Calculated properties

crystal & symmetry & case & functional & remark & result \\
\hline
Hf2OsAl3 & P63/mmc & - & PBEsol & - & elastic stiffness c33 311.4 GPa; elastic stiffness c44 118.2 GPa; VRH Poisson's ratio 0.244; longitudinal sound speed in the polycrystalline material 5.313 km/s; transverse sound velocity v$_{t}$ of the polycrystalline aggregate 3.092 km/s; Θ$_{D}$ (elastic) 401.4 K \\
Rh$_{2}$Al$_{2}$Sn & P$\bar{3}$m1 & - & HSE06 & - & elastic stiffness c33 266.0 GPa; elastic stiffness c44 54.46 GPa; VRH Poisson's ratio 0.315; longitudinal sound speed in the polycrystalline material 5.753 km/s; transverse sound velocity v$_{t}$ of the polycrystalline aggregate 2.990 km/s; Θ$_{D}$ (elastic) 390.6 K \\
Ca$_{2}$HfO$_{4}$ & I4/mmm & at 15 GPa & r²SCAN & - & elastic stiffness c33 361.7 GPa; elastic stiffness c44 67.15 GPa; VRH Poisson's ratio 0.302; longitudinal sound speed in the polycrystalline material 7.441 km/s; transverse sound velocity v$_{t}$ of the polycrystalline aggregate 3.962 km/s; Θ$_{D}$ (elastic) 561.9 K \\
Cd4SeTe3 & P3m1 & - & r²SCAN & - & elastic stiffness c33 71.71 GPa; elastic stiffness c44 11.81 GPa; VRH Poisson's ratio 0.352; longitudinal sound speed in the polycrystalline material 3.292 km/s; transverse sound velocity v$_{t}$ of the polycrystalline aggregate 1.574 km/s; Θ$_{D}$ (elastic) 163.1 K \\
Hf$_{3}$ZrBi$_{2}$P$_{2}$ & P3m1 & - & PBEsol & - & elastic stiffness c33 195.9 GPa; elastic stiffness c44 110.5 GPa; VRH Poisson's ratio 0.263; longitudinal sound speed in the polycrystalline material 4.385 km/s; transverse sound velocity v$_{t}$ of the polycrystalline aggregate 2.487 km/s; Θ$_{D}$ (elastic) 298.9 K \\
CuZnAs & P6$_{3}$mc & - & r²SCAN & - & elastic stiffness c33 104.8 GPa; elastic stiffness c44 20.37 GPa; VRH Poisson's ratio 0.334; longitudinal sound speed in the polycrystalline material 4.359 km/s; transverse sound velocity v$_{t}$ of the polycrystalline aggregate 2.175 km/s; Θ$_{D}$ (elastic) 278.3 K \\
GaAl$_{4}$N$_{2}$As$_{3}$ & I$\bar{4}$m2 & - & SG4 & - & elastic stiffness c33 137.8 GPa; elastic stiffness c44 53.75 GPa; VRH Poisson's ratio 0.297; H$_{V}$ (empirical estimate) 7.453 GPa; longitudinal sound speed in the polycrystalline material 6.380 km/s; transverse sound velocity v$_{t}$ of the polycrystalline aggregate 3.429 km/s \\
CSi$_{4}$ & I4$_{1}$/amd & - & HSE06 & - & elastic stiffness c33 234.3 GPa; elastic stiffness c44 101.8 GPa; VRH Poisson's ratio 0.221; H$_{V}$ (empirical estimate) 13.07 GPa; longitudinal sound speed in the polycrystalline material 9.575 km/s; transverse sound velocity v$_{t}$ of the polycrystalline aggregate 5.733 km/s \\
Ti3Se2Te4 & P-3m1 & on the lattice of Zr3Se2Te4 & rVV10 & - & elastic stiffness c33 13.36 GPa; elastic stiffness c44 6.46 GPa; VRH Poisson's ratio 0.182 \\
SrScNi$_{2}$Ga$_{2}$ & P$\bar{3}$m1 & - & PBEsol & - & elastic stiffness c33 97.37 GPa; elastic stiffness c44 17.78 GPa; VRH Poisson's ratio 0.342; longitudinal sound speed in the polycrystalline material 4.297 km/s; transverse sound velocity v$_{t}$ of the polycrystalline aggregate 2.106 km/s; Θ$_{D}$ (elastic) 265.7 K \\
W$_{3}$Ag$_{2}$Ni & P4/mmm & - & r²SCAN & - & elastic stiffness c33 295.6 GPa; elastic stiffness c44 110.6 GPa; VRH Poisson's ratio 0.369; longitudinal sound speed in the polycrystalline material 4.524 km/s; transverse sound velocity v$_{t}$ of the polycrystalline aggregate 2.060 km/s; Θ$_{D}$ (elastic) 279.3 K \\
Ca$_{4}$MgIn$_{3}$ & R$\bar{3}$m & - & PBEsol & - & elastic stiffness c33 88.50 GPa; elastic stiffness c44 19.19 GPa; VRH Poisson's ratio 0.241; longitudinal sound speed in the polycrystalline material 4.070 km/s; transverse sound velocity v$_{t}$ of the polycrystalline aggregate 2.378 km/s; Θ$_{D}$ (elastic) 259.4 K \\
ZnSc$_{2}$GeN$_{4}$ & I$\bar{4}$2m & - & PBEsol & - & elastic stiffness c33 204.3 GPa; elastic stiffness c44 57.24 GPa; VRH Poisson's ratio 0.358; longitudinal sound speed in the polycrystalline material 6.900 km/s; transverse sound velocity v$_{t}$ of the polycrystalline aggregate 3.241 km/s; Θ$_{D}$ (elastic) 464.6 K \\
CdPtF$_{6}$ & P$\bar{3}$1c & - & PBEsol & - & elastic stiffness c33 62.32 GPa; elastic stiffness c44 26.98 GPa; VRH Poisson's ratio 0.289; longitudinal sound speed in the polycrystalline material 2.865 km/s; transverse sound velocity v$_{t}$ of the polycrystalline aggregate 1.559 km/s; Θ$_{D}$ (elastic) 215.6 K \\
Rh$_{5}$Mn & P4/mmm & - & PBEsol & - & elastic stiffness c33 452.8 GPa; elastic stiffness c44 209.9 GPa; highest Gamma-point phonon wavenumber of the calculated cell 277.7 1/cm; highest spin magnetic moment among all atomic sites 1.094 Bohr magnetons; VRH Poisson's ratio 0.237; longitudinal sound speed in the polycrystalline material 6.474 km/s \\
HfCr3C2N2 & R-3m & - & PBEsol & not the ground state & elastic stiffness c33 371.0 GPa; elastic stiffness c44 79.23 GPa; VRH Poisson's ratio 0.287; longitudinal sound speed in the polycrystalline material 6.291 km/s; transverse sound velocity v$_{t}$ of the polycrystalline aggregate 3.439 km/s; Θ$_{D}$ (elastic) 541.7 K \\